Calculated properties

Q: What does r2SCAN meta-GGA give for the (010) surface of LaRh3Si2 (space group Imma) (ending in half a plane of LaRh over Si)?
A: The outer atoms move out from slab middle (La) is -0.22 Å and the outer atoms move out from slab middle (Rh) is -0.19 Å.

Task: estimate the HSE06 hybrid DFT result for a silicon-for-nitrogen substitution in SrBe2N2 (space group #140).
Answer: transition level above valence band (0/-1) 2.29 eV and transition level below conduction band (0/-1) 0.78 eV

Task: estimate the HSE06 hybrid DFT result for antisite selenium on the germanium sublattice in gamma-Sr2GeSe4 (remark: further charges may be stable).
Answer: transition level above valence band (+2/0) 1.02 eV, transition level below conduction band (+2/0) 1.69 eV, transition level above valence band (0/-2) 1.83 eV and transition level below conduction band (0/-2) 0.87 eV

Task: estimate the r2SCAN meta-GGA result for the (100) surface plane of Ti3Ni4P4 (space group #6) (outermost layer Ti, subsurface Ni and 2 P).
Answer: work function 2.87 eV

Q: What does r2SCAN+rVV10 give for HoTmGeBr2 (space group #156) (remark: 4f levels left out)?
A: The exfoliation energy is 13.4 meV/Å², the exfoliation energy is 38 meV/atom, the exfoliation energy from a better stacking is 13.6 meV/Å² and the layer step in vacuum level is 0.05 eV.

Q: What does r2SCAN meta-GGA give for the (110) surface plane of YRh3O6 (space group #65) (outermost layer 1.5 O (out of 2 O), subsurface YRh)?
A: The work function is 5.42 eV.

Task: estimate the r2SCAN+U result for the (100) surface plane of Ca2FeO3Cl (space group #129) (outermost layer Ca2FeO3Cl, subsurface Ca2FeO3Cl, from the bulk band edges).
Answer: ionization potential 5.05 eV

Task: estimate the r2SCAN+rVV10 result for the (310) surface plane of Sr4Bi3 (space group #220) (outermost layer a half-occupied layer of Sr, subsurface Bi and, on the other side, outermost layer a half-occupied layer of Sr, subsurface SrBi2).
Answer: mean surface energy 0.66 J/m² and mean tensile surface stress averaged over directions 0.3 N/m

Q: What does PBE0 give for a zirconium-for-hafnium substitution next to a scandium-for-hafnium substitution in ferroelectric orthorhombic hafnium oxide?
A: The transition level above valence band (+1/0) is 0.84 eV and the transition level above valence band (0/-1) is 1.09 eV.

Q: What does r2SCAN meta-GGA give for the (010) surface of CuAl (space group Pnma) (ending in CuAl over CuAl)?
A: The outer atoms move out from slab middle (Cu) is 0.03 Å and the outer atoms move out from slab middle (Al) is 0.06 Å.

Task: estimate the r2SCAN with HSE06 band edges result for a nitrogen-for-sulfur substitution in KCu4AsS4 (space group #4) (Wyckoff position 2a (0.04, 0.44, 0.6)).
Answer: transition level above valence band (0/-1) 0.15 eV and transition level below conduction band (0/-1) 2.10 eV

Q: What does r2SCAN meta-GGA give for a random alloy of Ga1.25As0.75O3 (space group C2/m) (remark: The cell didn't keep the structure that is given, since its atoms moved up to 1.5 Å from their sites, so its values are those of a distorted form)?
A: The volume is 12.2 Å³ per atom.

Q: What does r2SCAN with HSE06 band edges give for Rb vacancy in monoclinic RbTaO3 (space group C2/m) (site 4g at 0 0.23 0)?
A: The unpaired electrons (charge +2) is 1, the unpaired electrons (charge +1) is 0.00 and the unpaired electrons (charge -1) is 0.00.

Task: estimate the r2SCAN meta-GGA result for the (001) surface plane of stannite-type Cu2FeGeS4 (outermost layer a half-occupied layer of Cu, subsurface 2 S).
Answer: surface energy 0.50 J/m²

Q: What does r2SCAN meta-GGA give for the (110) surface of Gd11Y5O24 (space group C2) (ending in GdO3 over 2 Gd and YO3, from the bulk band edges)?
A: The ionization potential is 4.83 eV.

Q: What does r2SCAN meta-GGA give for the (121) surface plane of Ho2AlSi2 (space group #71) (outermost layer Ho, subsurface Si)?
A: The outer atoms move out from slab middle (Ho) is -0.11 Å.

Task: estimate the r2SCAN meta-GGA result for the (001) surface plane of SrMnNiP2 (space group #119) (outermost layer a half-occupied layer of Sr, subsurface P).
Answer: outer atoms move out from slab middle (Sr) -0.41 Å

Q: What does r2SCAN meta-GGA give for the (110) surface plane of CaInAlS4 (space group #63) (outermost layer InAl, subsurface S, from the bulk band edges)?
A: The electron affinity is 4.52 eV.

Task: estimate the r2SCAN meta-GGA result for a neutral zirconium vacancy defect in Zr3CoRu2 (space group #123) (Wyckoff site 2g, x = 0, y = 0, z = 0.34, zirconium-rich environment) (remark: ends as Co on Zr's site beside a vacancy of Co).
Answer: unrelaxed formation energy 4.20 eV and change of net moment -0.6 μB

Task: estimate the HSE06 hybrid DFT result for the (21-1) surface of LuYO3 (space group C2) (ending in 3 O over 3 O and 3 O, from the bulk band edges).
Answer: ionization potential 6.90 eV

Task: estimate the r2SCAN+rVV10 with HSE06 band edges result for a lithium-for-zinc substitution in ZnIn2TeSe3 (space group #1) (at the defect's most favorable μ limit) (remark: further charges may be stable).
Answer: formation energy with Fermi level at valence band top (charge 0) 1.08 eV and formation energy with Fermi level at valence band top (charge -1) 1.28 eV

Task: estimate the r2SCAN+rVV10 result for RbHg2NpBr8 (space group #2).
Answer: nearest neighbours (Hg–Br) 2.52 Å, nearest neighbours (Np–Br) 2.87 Å and nearest neighbours (Rb–Br) 3.45 Å

Task: estimate the r2SCAN meta-GGA result for the (001) surface plane of ordered SrPt2Ga1.5Al0.5 (space group #115) (outermost layer Ga, subsurface 2 Pt and, on the other side, outermost layer Sr, subsurface Pt).
Answer: mean surface energy 1.07 J/m² and mean tensile surface stress averaged over directions 1.1 N/m

Task: estimate the r2SCAN meta-GGA result for the (10-10) surface of HoCuPb (space group P63mc) (ending in CuPb over 2 Ho).
Answer: work function 4.45 eV